DFT results

formula; space group; theory; result
rhombohedral Co2FeRhSe6; R3; r2SCAN; "first-neighbor distance r(Co–Se) 2.35 Å; first-neighbor distance r(Fe–Se) 2.41 Å; first-neighbor distance r(Rh–Se) 2.45 Å"
TmAg2In; Fm-3m; r2SCAN; D(EF) 0.33 per eV per atom
tetragonal RaGdCuO2(BO3); P4bm; r2SCAN+U; cell volume per atom 12.8 Å3/atom
Ti3Ni5P4; Pm; HSE06; theoretical band-gap energy 0.00 eV
tetragonal Nb3As; P42/n; r2SCAN; E_form -0.51 eV/atom
tetragonal YAuOSe; P4/nmm; r2SCAN; "in-plane (ab) electron effective mass 0.24 m_0; effective electron mass in the c direction 0.26 m_0"
monoclinic Ba3Ir2Zn; P21/c; r2SCAN; "barium 5p occupation number per atom 6.0; barycentre of the filled part of the Ba 5p band referenced to the Fermi energy -13.83 eV; iridium 5d occupation number per atom 8.6; barycentre of the filled part of the Ir 5d band referenced to the Fermi energy -2.02 eV; zinc 3d occupation number per atom 10; barycentre of the filled part of the Zn 3d band referenced to the Fermi energy -7.09 eV"
Hf2S; P63/mmc; r2SCAN; "plasma frequency 3.00 eV; root-mean-square Fermi velocity 4.22 ×10⁵ m/s; resistivity–mean free path product (ρλ) 24.7 ×10⁻¹⁶ Ω m²; plasma frequency along the direction where it is lowest 2.98 eV; largest principal plasma frequency 3.03 eV; ρλ product along the best axis 23.9 ×10⁻¹⁶ Ω m²"